formula; case; theory; remark; result
Si→C substitution at the HfSi2(010)/Si(001) junction interface; 1.69×10¹⁴/cm²; DFT (r2SCAN); "another sort of site lies lower; the contact is strongly strained; a lone dopant may differ; an idealized interface; this method failed its lab check"; "energy relative to the main interface site (in place of Si, in the interior of HfSi2) 1.22 eV; energy relative to the main interface site (as an interstitial, in the interior of HfSi2) 0.33 eV"
Sb replacing As at the interface between AlAs and the GaAs(001) substrate; 1.56×10¹⁴/cm²; hybrid DFT (HSE06); -; "energy relative to the main interface site (in place of As, in the interior of GaAs) 0.00 eV; energy relative to the main interface site (in place of As, in the third atomic layer of GaAs) 0.00 eV; energy relative to the main interface site (in place of As, in the interior of AlAs) 0.27 eV"
substitutional O on the As or P site at the In0.5Al0.5As/InP(001) heterointerface; 1.43×10¹⁴/cm²; hybrid DFT (HSE06); -; "energy relative to the main interface site (in place of P, in the interior of InP) 0.33 eV; energy relative to the main interface site (in place of As, in the first atomic layer of In0.5Al0.5As) 0.00 eV; energy relative to the main interface site (in place of As, in the interior of In0.5Al0.5As) -0.50 eV"
Si→B substitution at the PtSi(110)/Si(111) junction interface; 1.3×10¹⁴/cm²; DFT (r2SCAN); "an idealized interface; this method failed its lab check"; energy relative to the main interface site (in place of Si, in the interior of PtSi) 1.11 eV